r2SCAN gives LaPdGaN in P4/nmm, #129 a unit-cell edge length a of 3.930 Å and a unit cell dimension c of 9.104 Å.